Calculated properties

formula	symmetry	case	theory	result
orthorhombic NaH6PO6	No. 19	-	DFT (PBEsol)	static dielectric constant 6.3
CaAl2Te4	I422	+3% biaxial strain in the (110) plane, other dimensions held	hybrid DFT (HSE06)	computed smallest direct gap 2.170 eV; hole mass (harmonic mean over directions) 0.511 m_e; energy relative to the unstrained cell 12.65 meV/atom; mean in-plane stress, positive in tension 2.014 GPa
tetragonal Gd4BiSbO4	No. 123	-	MACE-MPA-0 (machine-learned potential)	shear modulus (Hill average) 32.82 GPa; Young's modulus (Hill average) 85.67 GPa; elastic constant C11 130.1 GPa; elastic constant C12 73.45 GPa; elastic constant C13 42.93 GPa; elastic constant C33 98.07 GPa
cubic Ta2MoOs	No. 225	-	DFT-LDA	density of states within about 0.2 eV of the Fermi level 0.281 states/eV per atom; mean Fermi velocity 4.949 10⁵ m/s